First-principles data

AlVO4 [C2/m] | r2SCAN meta-GGA | energy separation ΔE to the next valence band 0.09 eV
MnFe2 [Cmcm] | r2SCAN meta-GGA | unscreened plasma frequency 5.97 eV | rms Fermi velocity ⟨v_F²⟩^(1/2) 5.36 ×10⁵ m/s | figure of merit ρ_0λ 9.77 ×10⁻¹⁶ Ω m² | minimum plasma frequency 5.54 eV | maximum plasma frequency 6.18 eV | best-axis ρλ 7.86 ×10⁻¹⁶ Ω m²
orthorhombic CoNiZn4 [Cmmm] | r2SCAN meta-GGA | largest on-site spin moment (sphere-integrated) 0.89 Bohr magnetons
monoclinic AgCl6CoK [C2] | HSE06 hybrid DFT | largest absolute integrated magnetization in any Co atomic sphere 2.69 Bohr magnetons | largest absolute integrated magnetization in any Ag atomic sphere 0.63 Bohr magnetons | largest absolute integrated magnetization in any Cl atomic sphere 0.23 Bohr magnetons
orthorhombic La2MnO7Sb [Imma] | r²SCAN+U | electron effective mass m* 1.10 m0
orthorhombic BiTe4Y5 [Immm] | r²SCAN+rVV10 | DOS(E_F) (with SOC) 0.52 per eV per atom
orthorhombic As4Ca3Ga2 [Pnnm] | r2SCAN meta-GGA | EFG tensor eigenvalue V_zz for Ga -2.43 ×10²¹ V/m² | asymmetry parameter η of the Ga EFG tensor 0.60 | abs(C_Q) for Ga 10.1 MHz | position of the highest-frequency peak in the gallium NQR spectrum 5.32 MHz
tetragonal GaPd4Sb3Sr2 [P-4m2] | r2SCAN meta-GGA | V/N 22.4 Å³/atom
rhombohedral BrH2Y [R-3m] | r²SCAN+rVV10 | V/N 15.6 Å³/atom
NpHCl2 [P63/mmc] | r²SCAN+rVV10 shifted to the HSE06 gap | n_o(589 nm) 2.07 | refractive index along the c axis at 589 nm 1.92
cubic CSc3Sn [Pm-3m] | r2SCAN meta-GGA | rigidity modulus 88.4 GPa | E-modulus 208 GPa | Poisson ratio (ν) 0.18 | ρ 4.77 g/cm3 | bulk modulus (K) 108 GPa | elastic anisotropy index Aᵁ 0.02
monoclinic C14H10O6S [P2_1/m] | r²SCAN+rVV10 | energy above the convex hull 209 meV/atom | crystal binding energy relative to isolated atoms 5.26 eV per atom | ρ 1.73 g/cm3